* SrNiAs2 in C2/c, Ge-on-As substitution (4-fold site), 1 in every 16 substituted: HISS near-Fermi-level density of states (DOS, window half-width ≈ 0.4 eV) 0.292 states/eV per atom
* RhCoNi4Al6 in Pmm2, Zn-on-Ni substitution (site 4 of 4), 1 in every 8 substituted: PET-OMat-S (machine-learned potential) substitution energy 1.40 eV
* YV2Al4 in I4/mmm, (1 0 1)-oriented surface, slab thickness = 12.3 Å: r²SCAN near-Fermi-level density of states (DOS, window half-width ≈ 0.2 eV) 0.819 states/eV per atom
* Na3NbSe4 in I-43m, neutral Se vacancy, 32-atom cell: r2SCAN+D3(BJ) (remark: doubtful: the run may have ended in a false, metastable or unconverged electronic or spin state) net μ_spin per cell 2 μB, maximum site-projected spin moment 1.063 μB
* LaRhAl11 in P-1, neutral missing Al atom (next to 12 Al, 1 La and 1 Rh), 26-atom supercell, elemental reference states: r2SCAN-L (remark: doubtful: it includes the strain energy of another functional's geometry) ΔE_f 0.72 eV
* In2Al5Sb7 in I-4m2, neutral In vacancy, 28-atom cell, from the pure elements: GGA-PBEsol (remark: doubtful) ΔE_f 2.49 eV
* CsSnGaF6 in P1, neutral interstitial F, 27-atom supercell, elemental reference states: r²SCAN (remark: doubtful: it includes the strain energy of another functional's geometry) ΔE_f -2.01 eV
* Co2Ni3Cu in P-3m1, neutral missing Cu atom, 36-atom supercell, elemental reference states: BEEF-vdW (remark: doubtful: it includes the strain energy of another functional's geometry) ΔE_f 1.19 eV
* SnPtS4 in P-3m1, neutral Sn interstitial, 36-atom cell: r2SCANh (remark: doubtful) net μ_spin per cell 0.499 μB, maximum site-projected spin moment 0.024 μB
* LaCoPb2Si in Fmm2: MACE-MPA-0 (machine-learned potential) bulk modulus 73 GPa
* WRu5 in P-62m: GGA-PBEsol near-Fermi-level density of states (DOS, window half-width ≈ 0.2 eV) 0.762 states/eV per atom, Voigt–Reuss–Hill shear modulus 205.3 GPa, Young's modulus (Voigt–Reuss–Hill average) 513.5 GPa, elastic stiffness coefficient c11 604.9 GPa, elastic stiffness coefficient c12 214.8 GPa, elastic stiffness coefficient c13 190.3 GPa
* Y6Al2O in Fm-3m, (1 1 1)-oriented surface, slab thickness = 16.4 Å: r²SCAN work function Φ 3.58 eV